fcc Ti | CHGNet 0.3.0 (machine-learned potential) | shear modulus (Hill average): 6.03 GPa | Young's modulus (Hill average): 17.66 GPa | elastic constant C11: 87.54 GPa | elastic constant C12: 81.03 GPa | elastic constant C44: 9.09 GPa | Poisson's ratio (Hill average): 0.465; vs experiment: Ti (P63/mmc): Young's modulus 115.7 GPa (293 K), Poisson's ratio 0.34 (>99% pure); Ti (phase not stated): shear modulus 44 GPa (listed as C44 of isotropic polycrystal)
La2NiAl8 (space group #123) | MACE-MPA-0 (machine-learned potential) | shear modulus (Hill average): 50.03 GPa | Young's modulus (Hill average): 120.4 GPa | elastic constant C11: 144.5 GPa | elastic constant C12: 34.99 GPa | elastic constant C13: 35.71 GPa | elastic constant C33: 110.6 GPa
Cd5Hg3S4Se4 (space group #160) | PET-OMat-S (machine-learned potential) | shear modulus (Hill average): 15.89 GPa | Young's modulus (Hill average): 42.81 GPa | elastic constant C11: 72.86 GPa | elastic constant C12: 35.24 GPa | elastic constant C13: 31.60 GPa | elastic constant C33: 78.30 GPa
Co2PtNiSi4 (space group #6) | SevenNet-0 (machine-learned potential) | shear modulus (Hill average): 54.63 GPa | Young's modulus (Hill average): 148.4 GPa | Poisson's ratio (Hill average): 0.359 | longitudinal speed of sound in a polycrystal: 5.603 km/s | transverse speed of sound in a polycrystal: 2.630 km/s | elastic Debye temperature: 377.6 K